Computed values

Within DFT-HSE06, La on the Hf site adjacent to Ta on the Hf site in ordered Hf$_{0.5}$Zr$_{0.5}$O$_{2}$ in #7 (polar orthorhombic phase, Hf and Zr in alternate (001) planes, charge -1, spin 1/2, about C1 symmetry, nucleus: Zr with 7 O at 2.04 to 2.26 Å, 3.45 Å from the atom with the most spin) (remark: hardly checked against measurements for such a metal; the isotropic part is numerically unsure by about 3 MHz; the isotropic part lacks core polarization) is found to have an isotropic ⁹¹Zr HFCC of -8.11 MHz.

Si$_{2}$H$_{6}$ on the fluorinated β-Ga$_{2}$O$_{3}$(010) surface carrying 2.9 terminal and 8.7 bridging F atoms per nm² (coverage 0.73 per nm², reacted: split into SiH2F (with F from the surface, on O) and SiH4 (unbound), 1 Si-H and 1 Si-Si bonds opened and 1 Si-H bond formed) was studied in HSE06-D3//r2SCAN+rVV10 (remark: not checked against measurements; the surface is metastable, as it has a lower form; other products may be lower), where its reactive chemisorption energy, gas-phase reference (negative = exothermic) equals -1.13 eV.

Within DFT-PBEsol, the polar Pca2₁ phase of Hf$_{0.5}$Zr$_{0.5}$O$_{2}$ with 6.25 cat.% Lu and compensating vacancies on 1.56% of O sites (coherent with the (111) plane of the polar phase at 0% biaxial strain, in its own most stable orientation, one SQS supercell (Hf$_{15}$Zr$_{15}$Lu$_{2}$O$_{63}$)) (remark: not checked against measurements) is found to have a shortest lattice parameter of the pseudocubic cell of 5.045 Å, a length of the middle pseudocubic axis of 5.086 Å and a largest of the three pseudocubic cell lengths of 5.242 Å.

Within DFT-r2SCAN, grain-boundary P in fcc Cu (Σ19 symmetric tilt, (331) plane, [1$\bar{1}$0] axis) (best interstitial site found, one segregated atom per 1.11 nm² of boundary plane) (remark: this method missed its lab check) is found to have a solute binding energy relative to a substitutional site in bulk Cu, negative if bound of -0.52 eV.

a 6-atom Zn cluster on Si(111), with one CH3 on each top Si atom (unreacted with the surface) was studied in r2SCAN+rVV10 (remark: this method missed its lab check; may include a change of the surface itself; a larger cell may hold a lower, longer shape), where its heaped or upright form energy, taken relative to the flat-lying form equals -0.18 eV.

A C atom (bonded to 3 H and N; one of 2 alike) of intact adsorbed SiH3(NMe2) on Ru(0001) fully covered with fcc-site H (adsorbed at an areal density of 0.99/nm²) was studied in PBEsol ΔSCF on r2SCAN+rVV10 geometries (remark: its lab check passed, but had no case like this), where its C 1s core-level binding energy relative to E$_{F}$ (calibrated against one experimental peak) equals 285.60 eV.

Within r2SCAN+rVV10, tetragonal (P42/nmc) ZrO$_{2}$ co-doped with 6.25 at.% Ca and 12.5 at.% Nb (cation basis) (zero pressure, one Zr$_{26}$Nb$_{4}$Ca$_{2}$O$_{64}$ SQS) (remark: the cell is held, and may deform if free) is found to have an average dynamical charge of Nb, Born (transverse) of 6.31 e, an average dynamical charge of Zr, Born (transverse) of 5.47 e, an average dynamical charge of Ca, Born (transverse) of 2.55 e and an average dynamical charge of O, Born (transverse) of -2.70 e.

Within r2SCAN ΔSCF, a Zn atom (with a share of the trapped electrons; neighbours O at 1.89, 1.95 and 2.11 Å; nearest metal Ga at 2.45 Å; 1.95 Å from the defect) at an O vacancy (charge 0; the missing O was bonded to 1 In, 1 Ga and 2 Zn; nearest metals Ga at 1.3 Å, Zn at 1.8 Å, Zn at 1.9 Å, In at 2.4 Å and In at 3.3 Å) in amorphous In-Ga-Zn oxide (In:Ga:Zn = 2:3:1) (remark: not checked against measurements; a learned potential made the glass) is found to have an E$_{B}$(Zn 2p) − ⟨E$_{B}$(Zn 2p, defect-free film)⟩ of 0.04 eV.

Sn-doped α-Ga$_{2}$O$_{3}$ (space group R-3c), 1.56% Sn on the Ga sublattice, 6.5×10²⁰ cm⁻³ (non-SOC calculation, ordered array of neutral impurities, host at its undoped r2SCAN lattice constants) was studied in DFT-r2SCAN (remark: not checked against measurements), where its number of conduction-band electrons per donor equals 1.

The reaction H(g) + SiH2Cl* → SiH2* + HCl(g) (abstraction by a radical) at a surface C atom at a step's edge on otherwise H-covered 4H-SiC(0001) with bilayer steps (a neighbouring C bears H, 2.62 nm² cell) was studied in transition-state theory on RPBE//r2SCAN+rVV10 (remark: r2SCAN+rVV10 missed its lab check on barriers), where its log₁₀ of the rate of crossing the barrier from the gas, per free site, in s⁻¹, at p = 1 Torr and T = 1100 °C equals 4.3, its log₁₀ of the rate of crossing the barrier from the gas, per free site, in s⁻¹, at p = 1 Torr and T = 1350 °C equals 4.5 and its log₁₀ of the rate of crossing the barrier from the gas, per free site, in s⁻¹, at p = 1 Torr and T = 1600 °C equals 4.7.

a substitutional Se at the N dangling-bond site (two Si neighbours) close to the Si$_{3}$N$_{4}$/Al$_{0.25}$Ga$_{0.75}$N polar-face interfaces (1.8 Å deep in a-Si$_{3}$N$_{4}$ on N-face Al$_{0.25}$Ga$_{0.75}$N (000$\bar{1}$), interface 2) was studied in DFT-HSE06 (remark: one site in one model; not checked against measurements), where its passivation reaction energy (negative if exothermic) exchanging atoms with trigonal Se and N2 molecules (Fermi level at mid-gap of Al0.25Ga0.75N) equals -1.30 eV.

A C atom (in C5H7NiO2; bonded to H and 2 C) of the adsorbed product of the step O-H* + Ni(acac)2 → O-Ni(acac)* + Hacac on OH-terminated α-cristobalite SiO$_{2}$(101) bearing 4.9 single Si–OH groups per square nanometer (adsorbed at an areal density of 0.61/nm²) was studied in HSE06 ΔSCF on r2SCAN+rVV10 geometries (remark: not checked against measurements; the product may have lower forms), where its core-level C 1s binding-energy shift (relative to C bonded to H and 2 C in gaseous Ni(acac)2) equals 0.54 eV.

Within rev-vdW-DF2, the reaction Ir(acac)(CO)2* → Ir(CO)2* + acac* on Ir(211) precovered with 1.6 acac per nm² (1.82 nm² cell, acac: acetylacetonate) (remark: this method missed its lab check on clean surfaces' barriers; the layer rearranges into a higher form than its reference, and a lower one may exist; the layer has a lower arrangement that the search missed; the barrier may be too high, as the path starts above the reactants' lowest state; the search may have missed a lower arrangement of the layer) is found to have a barrier height from the adsorbed reactant to the transition state of 0.32 eV.

Within r2SCAN+rVV10, a 2-atom rhenium nucleus on the surface of monolayer MoSe$_{2}$ (remark: this method missed its lab check; reactions weren't searched for, so a lower one may exist) is found to have a relative energy of the surface-bond-cleaving geometry versus the lowest-lying intact geometry of -3.29 eV.

Within r2SCAN+rVV10 with HSE06 band edges, Pb on the As site in monoclinic arsenic selenide in #14 (occupying the 4e lattice site, which has 3 selenium nearest neighbours at 2.43 Å on average, grown to best favour this defect, with lead and arsenic chemical potentials of -1.33 eV and -0.34 eV measured from their elemental values) (remark: not checked against measurements) is found to have a defect formation energy ΔH$_{D}$,q (q = +1, E$_{F}$ = E$_{V}$) of 0.65 eV, a defect formation energy ΔH$_{D}$,q (q = -1, E$_{F}$ = E$_{V}$) of 1.55 eV and a formation energy with the Fermi level at midgap of 0.55 eV.

BP:Sn (F-43m, [Sn] = 2.7×10²¹ cm⁻³, 6.25% of the B sublattice) (periodic dopants in charge state q = 0, undoped lattice parameters from r2SCAN) was studied in DFT-r2SCAN (remark: not checked against measurements), where its Δ(E$_{F}$ − E$_{CBM}$) on switching on spin-orbit coupling for the pristine host in the rigid-band approximation (RBA) at the same n-type carrier density equals 0.000 eV.